Simulation summary

crystal; symmetry; case; theory; remark; result
rhombohedral ZrBiTe3; R3m, #160; -; r²SCAN+D3; -; "shear modulus 20 GPa; Young's modulus 50 GPa"
orthorhombic GaCo2La6; Immm, #71; -; r²SCAN; the magnetic order is undecided; net moment 0.00 μB per atom
tetragonal Al2Ga4AuY; P4mm, #99; element: Y; a learned potential, harmonic, on a structure that the potential relaxed and DFT didn't; -; "lowest optical phonon at Γ (negative if imaginary) by a learned potential 30 cm⁻¹; highest phonon at Γ without the LO shift by a learned potential 306 cm⁻¹; lowest phonon among the waves that double the cell (negative if imaginary) by a learned potential -22 cm⁻¹; most imaginary phonon (negative, or 0 if there is none) by a learned potential -22 cm⁻¹; top of the phonon spectrum by a learned potential 341 cm⁻¹"
trigonal BaNaAsTe3; P-3, #147; -; r²SCAN+D3; -; net moment 0.00 μB per atom